orthorhombic ScZr2In3(100) surface (Cmmm) (4.4 Å film) was studied in HSE06 hybrid DFT, where its density of states within about 0.2 eV of the Fermi energy equals 0.652 states/eV per atom.

Pb substituting for P (site 1 of 2) in BaGe7P12 (R-3) (1 in 24) was studied in MS0 (remark: doubtful: it includes the strain energy of another functional's geometry), where its ΔE_sub equals 1.6 eV.

rhombohedral Pt3Zn2(0001) surface (R-3m) (10.6 Å film) was studied in r2SCAN meta-GGA, where its mean distance to the closest neighbouring atom equals 2.578 Å, its distance between the top and bottom atomic planes of the slab equals 8.094 Å and its separation of the closest pair of atoms equals 2.564 Å.

Within r2SCAN meta-GGA, monoclinic WMoO6 (Pm) is found to have a theoretical energy band gap of 1.8 eV.

Within HSE06 hybrid DFT, tetragonal ZrPdIn2(110) surface (P4/mmm) (6.8 Å film) (remark: doubtful: it includes the strain energy of another functional's geometry) is found to have a surface energy per unit area of 1.3 J/m².

Zn(Ag) (next to 9 Ag and 3 Au) in hexagonal AuAg5 (P-62m) (1 in 30) was studied in r2SCAN meta-GGA, where its cell length a equals 5.003 Å, its cell parameter along the c axis equals 4.779 Å, its average bond length at the dopant site (12 nearest neighbors) equals 2.876 Å and its ΔV/V (per-atom volumes) equals -0.392 %.

Within HSE06 hybrid DFT, trigonal Fe5Ge(11-20) surface (P-3m1) (6.0 Å film) (remark: doubtful: it includes the strain energy of another functional's geometry) is found to have a surface energy per unit area of 1.7 J/m².

Within DFT (PBEsol), cubic ScHfCuGa (F-43m) is found to have a C12 of 99.14 GPa, a C44 of 68.47 GPa, a maximum site-projected spin moment of 0.115 μB, a ν (Hill average) of 0.328, a vL (polycrystal) of 4.499 km/s and a polycrystalline shear wave velocity of 2.276 km/s.